r²SCAN gives monoclinic IrPt₂Ge₄ [C2/m, #12] an electrons per atom (filled shells, Ge 4p) of 2.6 and a band centre from the Fermi level (filled shells, Ge 4p) of -4.04 eV. r2SCAN+rVV10 predicts that monoclinic GeAsP [C2, #5] has an electrons per atom (filled shells, Ge 4s) of 1.3, a band centre from the valence band top (filled shells, Ge 4s) of -8.96 eV, an electrons per atom (filled shells, Ge 4p) of 2.5, an electrons per atom (filled shells, As 4s) of 1.7, a band centre from the valence band top (filled shells, As 4s) of -10.13 eV and an electrons per atom (filled shells, As 4p) of 3.3. r²SCAN predicts that monoclinic CaPtSi [P2₁/c, #14] has an electrons per atom (filled shells, Pt 5d) of 9.2, a band centre from the Fermi level (filled shells, Pt 5d) of -4.07 eV, an electrons per atom (filled shells, Si 3p) of 3.3 and a band centre from the Fermi level (filled shells, Si 3p) of -3.51 eV. r2SCAN+rVV10 gives K2[B(OH)3](C2O4) [Pnma] an electrons per atom (filled shells, C 2p) of 1.9, a band centre from the valence band top (filled shells, C 2p) of -6.00 eV, an electrons per atom (filled shells, O 2p) of 4.9 and a band centre from the valence band top (filled shells, O 2p) of -3.31 eV. r2SCAN+rVV10 predicts that rhombohedral GeSb₆Te₁₀ [R3̄m, #166] has an electrons per atom (filled shells, Ge 4s) of 1.9, a band centre from the valence band top (filled shells, Ge 4s) of -7.58 eV, an electrons per atom (filled shells, Ge 4p) of 2.2, an electrons per atom (filled shells, Sb 5s) of 1.9, a band centre from the valence band top (filled shells, Sb 5s) of -9.23 eV and an electrons per atom (filled shells, Sb 5p) of 2.8. r²SCAN predicts that Sr2Mg6Sn3 [P-62m] has an electrons per atom (filled shells, Sn 5s) of 1.7, a band centre from the Fermi level (filled shells, Sn 5s) of -7.40 eV, an electrons per atom (filled shells, Sn 5p) of 4.3 and a band centre from the Fermi level (filled shells, Sn 5p) of -2.01 eV. r²SCAN predicts that tetragonal NaPbPdF₆ [P4₂nm, #102] has an electrons per atom (filled shells, Pb 6s) of 1.9, a band centre from the valence band top (filled shells, Pb 6s) of -5.26 eV, an electrons per atom (filled shells, Pb 6p) of 0.6, a band centre from the valence band top (filled shells, Pb 6p) of -4.36 eV, an electrons per atom (filled shells, Pd 4d) of 7.9 and a band centre from the valence band top (filled shells, Pd 4d) of -3.06 eV. r2SCAN+U+rVV10 predicts that orthorhombic NaTl₂MnCl₅ [Cmc2₁, #36] has an electrons per atom (filled shells, Tl 6s) of 1.9, a band centre from the valence band top (filled shells, Tl 6s) of -3.22 eV, an electrons per atom (filled shells, Tl 6p) of 0.8, an electrons per atom (filled shells, Mn 3d) of 5.2, a band centre from the valence band top (filled shells, Mn 3d) of -3.01 eV and an electrons per atom (filled shells, Cl 3p) of 5.6. r²SCAN predicts that tetragonal ordered Cu₃Ge₀.₅Si₀.₅ [P4/mmm, #123] has an electrons per atom (filled shells, Si 3p) of 3.4 and a band centre from the Fermi level (filled shells, Si 3p) of -4.49 eV. r²SCAN predicts that Ti6Ga5Al [C2/m] has an electrons per atom (filled shells, Ti 3d) of 3.0, a band centre from the Fermi level (filled shells, Ti 3d) of -1.46 eV, an electrons per atom (filled shells, Ga 4s) of 1.1, a band centre from the Fermi level (filled shells, Ga 4s) of -6.99 eV, an electrons per atom (filled shells, Ga 4p) of 2.4 and a band centre from the Fermi level (filled shells, Ga 4p) of -3.20 eV. r2SCAN+U predicts that triclinic TiV₇O₁₂ [P1, #1] has an electrons per atom (filled shells, Ti 3d) of 1.9, a band centre from the valence band top (filled shells, Ti 3d) of -5.81 eV, an electrons per atom (filled shells, V 3d) of 3.2, a band centre from the valence band top (filled shells, V 3d) of -2.80 eV, an electrons per atom (filled shells, O 2p) of 5.0 and a band centre from the valence band top (filled shells, O 2p) of -5.21 eV. r2SCAN+rVV10 gives C6H18Cl4N2Pd [P-1] an electrons per atom (filled shells, C 2p) of 3.0, a band centre from the valence band top (filled shells, C 2p) of -5.43 eV, an electrons per atom (filled shells, Cl 3p) of 5.5 and a band centre from the valence band top (filled shells, Cl 3p) of -2.65 eV. r²SCAN gives Nb6VCu [I4/mmm] an electrons per atom (filled shells, Nb 4d) of 4.3, a band centre from the Fermi level (filled shells, Nb 4d) of -1.92 eV, an electrons per atom (filled shells, V 3d) of 3.8, a band centre from the Fermi level (filled shells, V 3d) of -1.40 eV, an electrons per atom (filled shells, Cu 3d) of 9.6 and a band centre from the Fermi level (filled shells, Cu 3d) of -3.48 eV. r²SCAN gives orthorhombic Ca₂PtP [Amm2, #38] an electrons per atom (filled shells, Pt 5d) of 9.3, a band centre from the Fermi level (filled shells, Pt 5d) of -3.60 eV, an electrons per atom (filled shells, P 3p) of 4.5 and a band centre from the Fermi level (filled shells, P 3p) of -3.51 eV. r2SCAN+rVV10 gives orthorhombic TbNpPo₄ [Imm2, #44] an electrons per atom (filled shells, Tb 5d) of 2.0, a band centre from the Fermi level (filled shells, Tb 5d) of -2.17 eV, an electrons per atom (filled shells, Np 6d) of 2.2, a band centre from the Fermi level (filled shells, Np 6d) of -2.73 eV, an electrons per atom (filled shells, Np 5f) of 4.1 and a band centre from the Fermi level (filled shells, Np 5f) of -0.73 eV. r²SCAN predicts that Ni5B2 [C2/c] has an electrons per atom (filled shells, Ni 3d) of 8.8, a band centre from the Fermi level (filled shells, Ni 3d) of -2.17 eV, an electrons per atom (filled shells, B 2p) of 2.8 and a band centre from the Fermi level (filled shells, B 2p) of -4.82 eV. r²SCAN gives monoclinic Ca₄Ag₅Ge₃ [Cm, #8] an electrons per atom (filled shells, Ag 4d) of 9.8, a band centre from the Fermi level (filled shells, Ag 4d) of -5.25 eV, an electrons per atom (filled shells, Ge 4s) of 1.7, a band centre from the Fermi level (filled shells, Ge 4s) of -8.56 eV, an electrons per atom (filled shells, Ge 4p) of 3.7 and a band centre from the Fermi level (filled shells, Ge 4p) of -2.54 eV. r²SCAN gives Zn2(PO4)F [C2/c] an electrons per atom (filled shells, F 2p) of 5.8 and a band centre from the valence band top (filled shells, F 2p) of -3.30 eV. r²SCAN gives tetragonal HfZrPd₂Cu₂Al₂ [P4̄m2, #115] an electrons per atom (filled shells, Cu 3d) of 9.7, a band centre from the Fermi level (filled shells, Cu 3d) of -3.36 eV, an electrons per atom (filled shells, Al 3p) of 2.6 and a band centre from the Fermi level (filled shells, Al 3p) of -3.07 eV. r²SCAN predicts that ScAuIn [P63/mmc] has an electrons per atom (filled shells, Sc 3d) of 1.9, a band centre from the Fermi level (filled shells, Sc 3d) of -2.35 eV, an electrons per atom (filled shells, Au 5d) of 9.6, a band centre from the Fermi level (filled shells, Au 5d) of -5.30 eV, an electrons per atom (filled shells, In 5s) of 1.2 and a band centre from the Fermi level (filled shells, In 5s) of -6.06 eV. r²SCAN predicts that monazite-type PbSeO₄ has an electrons per atom (filled shells, O 2p) of 4.9 and a band centre from the valence band top (filled shells, O 2p) of -2.34 eV. r²SCAN predicts that monoclinic BaB₄O₆F₂ [P2₁/c, #14] has an electrons per atom (filled shells, F 2p) of 5.6 and a band centre from the valence band top (filled shells, F 2p) of -3.10 eV. r²SCAN gives tetragonal La₈PdGe₅ [I4̄, #82] an electrons per atom (filled shells, La 5d) of 2.0, a band centre from the Fermi level (filled shells, La 5d) of -1.81 eV, an electrons per atom (filled shells, La 4f) of 0.2, a band centre from the Fermi level (filled shells, La 4f) of -1.29 eV, an electrons per atom (filled shells, Pd 4d) of 9.2 and a band centre from the Fermi level (filled shells, Pd 4d) of -3.38 eV. r²SCAN predicts that orthorhombic Ba₃Au₂Ge₂ [Immm, #71] has an electrons per atom (filled shells, Ba 5p) of 6.0, a band centre from the Fermi level (filled shells, Ba 5p) of -13.88 eV, an electrons per atom (filled shells, Au 5d) of 9.8, a band centre from the Fermi level (filled shells, Au 5d) of -4.35 eV, an electrons per atom (filled shells, Ge 4s) of 1.6 and a band centre from the Fermi level (filled shells, Ge 4s) of -7.99 eV. r2SCAN+rVV10 gives Sr2InNpS6 [P21/c] an electrons per atom (filled shells, In 5s) of 0.9, a band centre from the valence band top (filled shells, In 5s) of -6.62 eV, an electrons per atom (filled shells, In 5p) of 1.6, an electrons per atom (filled shells, Np 6d) of 2.7, an electrons per atom (filled shells, Np 5f) of 3.9 and a band centre from the valence band top (filled shells, Np 5f) of -1.13 eV. r²SCAN gives CoGaSe3 [Pnma] an electrons per atom (filled shells, Co 3d) of 7.7, a band centre from the valence band top (filled shells, Co 3d) of -1.40 eV, an electrons per atom (filled shells, Ga 4s) of 1.1, a band centre from the valence band top (filled shells, Ga 4s) of -7.22 eV, an electrons per atom (filled shells, Ga 4p) of 1.7 and an electrons per atom (filled shells, Se 4p) of 4.4. r²SCAN gives rhombohedral Y₄Cu₂AuZn [R3̄m, #166] an electrons per atom (filled shells, Zn 3d) of 9.9 and a band centre from the Fermi level (filled shells, Zn 3d) of -7.26 eV. r²SCAN predicts that orthorhombic Y₂ZrRu₃ [Cmmm, #65] has an electrons per atom (filled shells, Y 4d) of 2.1, a band centre from the Fermi level (filled shells, Y 4d) of -1.94 eV, an electrons per atom (filled shells, Zr 4d) of 2.8, a band centre from the Fermi level (filled shells, Zr 4d) of -2.24 eV, an electrons per atom (filled shells, Ru 4d) of 7.5 and a band centre from the Fermi level (filled shells, Ru 4d) of -1.72 eV. r²SCAN predicts that orthorhombic Zr₃BBi [Cmcm, #63] has an electrons per atom (filled shells, Zr 4d) of 3.0, a band centre from the Fermi level (filled shells, Zr 4d) of -1.84 eV, an electrons per atom (filled shells, B 2p) of 2.6, a band centre from the Fermi level (filled shells, B 2p) of -2.01 eV, an electrons per atom (filled shells, Bi 6s) of 1.6 and a band centre from the Fermi level (filled shells, Bi 6s) of -11.66 eV. r²SCAN gives Mn3Zn5 [Cmmm] an electrons per atom (filled shells, Mn 3d) of 5.8, a band centre from the Fermi level (filled shells, Mn 3d) of -3.00 eV, an electrons per atom (filled shells, Zn 3d) of 10 and a band centre from the Fermi level (filled shells, Zn 3d) of -7.64 eV. r2SCAN+U gives triclinic PbCoHBP₂O₉ [P1̄, #2] an electrons per atom (filled shells, O 2p) of 5.0 and a band centre from the valence band top (filled shells, O 2p) of -3.81 eV. r²SCAN gives orthorhombic La₂Mg₅ [Ibam, #72] an electrons per atom (filled shells, La 5d) of 3.1, a band centre from the Fermi level (filled shells, La 5d) of -1.12 eV, an electrons per atom (filled shells, La 4f) of 0.1 and a band centre from the Fermi level (filled shells, La 4f) of -0.70 eV.